Simulation summary

We ran r2SCAN meta-GGA on rhombohedral CoFe₃Sc₂ in R3̄m and found that its incompressibility is 128 GPa.
We ran r2SCAN meta-GGA on tetragonal InBi (indium monobismuthide) in P4/nmm and found that its volumetric mass density is 8.50 g/cm3, its decomposition energy ΔEd (compound minus competing phases) is 59 meV atom⁻¹ and its DOS at the Fermi level is 0.25 per eV per atom.